{"compound": "amorphous phase of In-Ga-Zn-O with 5:1:3 cation stoichiometry", "system": "O atom (bonded to 1 In, 1 Ga and 2 Zn; 2.78 Å from the defect) at an O vacancy holding two H (charge +2; as one H on metal and a hydroxyl; the missing O was bonded to 2 In, 1 Ga and 1 Zn; nearest metals In at 2.2 Å, Zn at 2.2 Å, In at 2.3 Å, Ga at 2.3 Å and In at 3.4 Å)", "method": "r2SCAN meta-GGA", "remark": "such values missed their lab check; a learned potential made the glass", "C_Q(¹⁷O) [MHz]": -2.13, "EFG asymmetry parameter η": 0.59}
{"compound": "amorphous In-Zn-O with In:Zn = 1:5", "system": "O atom (bonded to 1 In and 3 Zn; 3.29 Å from the defect) at an O vacancy (charge 0; the missing O was bonded to 1 In and 3 Zn; nearest metals Zn at 1.7 Å, Zn at 1.7 Å, Zn at 1.7 Å, In at 2.5 Å and In at 3.4 Å)", "method": "r2SCAN meta-GGA", "remark": "such values missed their lab check; a learned potential made the glass", "C_Q(¹⁷O) [MHz]": 2.47, "EFG asymmetry parameter η": 0.47}